formula	symmetry	case	theory	remark	result
GaMe3 adsorbed on amorphous HfO2 with 6.7 OH per nm²	-	coverage 0.84 per nm², intact	r2SCAN+rVV10	one small patch, and a learned potential made the glass	slab deformation energy 0.26 eV; deformation energy of the adsorbate 0.28 eV; interaction energy of adsorbate and substrate frozen in their adsorbed geometries -1.71 eV; nonlocal vdW term of the adsorption energy -0.34 eV
IGZO	P2/m, no. 10	Va_Ga center, Ga and Zn ordered in rows, charge -2, spin 1/2, about Cs symmetry, nucleus: Zn with 4 O at 1.95 to 2.01 Å, 1.97 Å from the atom with the most spin, mean of 2 alike	HSE06	this charge is never the stable one; a lower, rearranged state exists; the state is in doubt; the isotropic part lacks core polarization	⁶⁷Zn HFC tensor eigenvalue of least magnitude -14.7 MHz; ⁶⁷Zn principal hyperfine coupling constant (intermediate in magnitude) -17.4 MHz; ⁶⁷Zn principal hyperfine coupling constant (largest in magnitude) -21.3 MHz
zinc oxide	-	Mn_Zn center, overall spin moment 3 μB when the defect charge is +2, 4 μB when it is +1	HSE06 + one-dimensional multiphonon theory	such values missed their lab check badly, and real capture can be far faster	direct multiphonon-emission cross section for valence-band hole capture at 300 K, q = +1 2e-20 cm²; direct multiphonon-emission cross section for valence-band hole capture at 150 K, q = +1 1.5e-22 cm²; direct multiphonon-emission cross section for valence-band hole capture at 450 K, q = +1 2.4e-19 cm²; nonradiative hole capture coefficient at 300 K, direct multiphonon emission, for a centre initially in charge state +1 1.7e-13 cm³/s; activation energy of the hole capture cross section near 300 K for charge state +1 0.18 eV
gas-phase dissociative ionization e⁻ + TiCpMe2 → TiCpMe⁺ + CH3 + 2 e⁻	-	-	r2SCAN-D4//ωB97X-D3(BJ)	not checked against measurements	thermodynamic energy threshold E_thr at 0 K 8.54 eV
amorphous SiO2 with 4.1 OH per nm², carrying the product of O-H* + MoOCl4 → O-MoOCl3* + HCl	-	reaction MoOCl3* + H2 → MoHCl3(OH)*, 1.45 nm² cell	optB88-vdW//r2SCAN+rVV10	not checked against measurements; one patch of a glass that a learned potential made; the slab has a lower form	Ea from the adsorbed state 2.27 eV; energy of the transition state with respect to the separated reactants 2.24 eV; reaction energy before product desorption, relative to the separated reactants 1.18 eV
In-Ga-O in the amorphous phase (In:Ga at. ratio 1:1)	-	Ga atom (neighbours O at 1.79, 1.84 and 1.85 Å; H at 1.60 Å; nearest metal Ga at 2.98 Å; 1.6 Å from the defect) at an O vacancy holding one H (charge +1; as H on metal; the missing O was bonded to 2 In and 1 Ga; nearest metals Ga at 1.7 Å, In at 2.1 Å, In at 2.8 Å, Ga at 3.1 Å and Ga at 3.2 Å)	HSE06 ΔSCF on r2SCAN geometries	not checked against measurements; a learned potential made the glass; without the cell's charged background, about 0.2 eV higher per unit of positive charge	Ga 2p core-level shift (CLS) from the mean Ga binding energy in the pristine film 0.30 eV
β-Si3N4 (0001) facet functionalized with NH2 at 6.0/nm² and NH at 6.0/nm²	-	C atom (in C2H7NSi; bonded to 3 H and N; one of 2 alike) of the adsorbed product of the step N-H* + N-SiH(NMe2)2* → (N)2SiH(NMe2)* + HNMe2 (earlier: SiH(NMe2)3 binds at N-H and loses NMe2 as HNMe2), surface coverage 0.67 nm⁻²	r2SCAN on r2SCAN+rVV10 geometries	the product may have lower forms	ground-state Bader charge of C 0.38 e; Q_Bader of C (final state, incl. core-hole charge) -0.74 e; gain in QTAIM electron population of the adsorbate due to the core hole (exaggerates the charge transfer) 0.13
Ir(111) (clean surface)	-	surface Ir atom (bonded to 9 Ir, and to S of the adsorbate; 0.1 Å above the adsorbate-free surface's top heavy atom) beside reacted H2S (split into S (on Ir) and 2 × H (on Ir)), surface coverage 0.98 nm⁻²	RPBE ΔSCF on r2SCAN+rVV10 geometries	other products may be lower	Ir 4f7/2 core-level binding energy relative to EF (calibrated against one experimental peak) 60.61 eV; ΔBE(Ir 4f7/2) vs. the substrate peak -0.20 eV
amorphous InGaZnO_x (In/Ga/Zn molar ratio 5/1/3)	-	O atom (bonded to 2 In, 1 Ga and 1 Zn; 3.07 Å from the defect) at an O vacancy (charge 0; the missing O was bonded to 1 Ga and 2 Zn; nearest metals Ga at 1.6 Å, Zn at 1.7 Å, Zn at 1.7 Å, Zn at 3.0 Å and Zn at 3.2 Å)	r²SCAN	not checked against measurements; a learned potential made the glass; with the core hole its sign may differ	ΔEB(O 1s, initial state) with respect to the pristine-film O average 0.02 eV; O 1s BE shift (initial state only, same atom, defective minus pristine) 0.06 eV
MeCHO adsorbed on bare Ru(0001)	-	adsorbed without dissociation, 0.99/nm²	r2SCAN+rVV10	this method missed its lab check; at best metastable, as a reacted form is lower in r2SCAN+rVV10	binding energy to the surface (negative if bound) -1.44 eV
OH/NiSi(010) adlayer (Ni/Si-terminated substrate, axes b < a < c)	-	1.16 nm² surface supercell	rev-vdW-DF2	not checked against measurements; the surface itself rearranges; may be far too high, as forms that rebuild the surface were set aside	average formation energy per adsorbed species at 13.9 per square nanometre, relative to H2O and H2 in the gas phase -0.85 eV
shorted MIM capacitor with a wurtzite Al0.67Sc0.33N(0001) dielectric and Pt(111) electrodes	-	8 cation planes thick, ordered alloy with zigzag chains of the rarer cation, at +2% biaxial strain, fcc Pt strained to fit the film, abrupt single-domain model, planes counted from the interface that the polarization points away from	r2SCAN+rVV10	not checked against measurements	average Bader charge of the cations in cation plane 7 2.23 e; average Bader charge of the cations in cation plane 8 2.19 e